Computed values

Task: estimate the SOGGA11 result for monoclinic Nb2O5 (C2/m) (+1.6% axial strain in the [100] direction) (remark: doubtful: it relaxed to a cell whose proportions differ from the given one's by over 8%; without LO-TO splitting).
Answer: maximum zone-center phonon frequency (no LO-TO splitting) 941 cm-1
When unstrained Nb2O5 (N, C2/m) is measured, the highest zone-centre phonon is 995 cm⁻¹ (298 K).

Task: estimate the PET-OMat-S (machine-learned potential) result for orthorhombic InScAl3Sb5 (Imm2) (remark: without LO-TO splitting).
Answer: maximum zone-center phonon frequency (no LO-TO splitting) 315 cm-1

Q: What does r²SCAN give for orthorhombic KTiF5 (Immm) (remark: without LO-TO splitting)?
A: The maximum zone-center phonon frequency (no LO-TO splitting) is 649 cm-1.

Task: estimate the PET-MAD-S 1.6 (machine-learned potential) result for V4C3 (Cmmm) (remark: without LO-TO splitting).
Answer: maximum zone-center phonon frequency (no LO-TO splitting) 763 cm-1

Task: estimate the HISS result for Au5Sn (R32) (at 20 GPa) (remark: without LO-TO splitting).
Answer: maximum zone-center phonon frequency (no LO-TO splitting) 181 cm-1

Task: estimate the PET-MAD-S 1.6+D3(BJ) (machine-learned potential) result for tetragonal MgCdZn2Te4 (P-42m) (remark: without LO-TO splitting).
Answer: maximum zone-center phonon frequency (no LO-TO splitting) 278 cm-1

Q: What does PBEsol give for YTiHfIr2 (I-4m2) (remark: without LO-TO splitting)?
A: The maximum zone-center phonon frequency (no LO-TO splitting) is 263 cm-1.

Task: estimate the r²SCAN result for rhombohedral ordered Na0.5K0.5H (R3m) (remark: without LO-TO splitting).
Answer: maximum zone-center phonon frequency (no LO-TO splitting) 909 cm-1

Q: What does r²SCAN+D3(BJ) give for rhombohedral FrKCl2 (R-3m) (remark: without LO-TO splitting)?
A: The maximum zone-center phonon frequency (no LO-TO splitting) is 150 cm-1.

Q: What does r²SCAN give for chalcopyrite CuGaTe2 (I-42d) (+1.5% axial strain in the [001] direction) (remark: without LO-TO splitting)?
A: The maximum zone-center phonon frequency (no LO-TO splitting) is 205 cm-1.

Task: estimate the rVV10 result for hexagonal SnS (P63mc) (with the lattice vectors of SnSe) (remark: without LO-TO splitting).
Answer: maximum zone-center phonon frequency (no LO-TO splitting) 248 cm-1

Q: What does HSE06 give for tetragonal MgIrGa (I4mm) (remark: doubtful: differences from other cells or methods may come from unequal k-meshes, smearings or other settings; without LO-TO splitting)?
A: The maximum zone-center phonon frequency (no LO-TO splitting) is 329 cm-1.